K2CdSnBi2 [P3m1]
functional: PBEsol+D3(BJ)
average volume per atom: 36.7 A^3/atom

Sn3CuO4 [#38]
functional: DFT (LDA)
average volume per atom: 16.4 A^3/atom

TaRh2B4 [Immm], +1.5% uniaxial strain along [001]
functional: optB88-vdW
average volume per atom: 9.7 A^3/atom

In2AlP3 [#164], -2% biaxial strain in the (0001) plane
functional: r²SCAN+rVV10
average volume per atom: 18.6 A^3/atom

ZrHfPt [#129]
functional: DFT-r2SCAN
average volume per atom: 19.6 A^3/atom

In2Ga3NAs4 [#160], +1% biaxial strain in the (0001) plane
functional: DFT-r2SCAN
average volume per atom: 22.6 A^3/atom

Be3ZnAt8 [#5]
functional: HSE06+D3
average volume per atom: 40.4 A^3/atom

Ba2Sb [#139]
functional: DFT-HSE06
average volume per atom: 43.8 A^3/atom

ordered Ti0.75Hf0.25 [#194]
functional: DFT-PBEsol
average volume per atom: 18.0 A^3/atom

LaPdZn2Si [#44]
functional: DFT (LDA)
average volume per atom: 17.9 A^3/atom

GaAlNP [#156], at 1.5 GPa
functional: LAK
average volume per atom: 15.7 A^3/atom

Al5P2Sb3 [R3m]
functional: GAM
average volume per atom: 26.4 A^3/atom

BaPtZn [Cmcm]
functional: BEEF-vdW
average volume per atom: 27.2 A^3/atom

YSH [#194], -1% biaxial strain in the (11-20) plane
functional: DFT-HSE06
average volume per atom: 14.8 A^3/atom

YScBi2O8 [#3]
functional: DFT-HSE06
average volume per atom: 13.1 A^3/atom

Sc5Co4Fe [P4/mmm]
functional: r²SCAN+rVV10
average volume per atom: 15.7 A^3/atom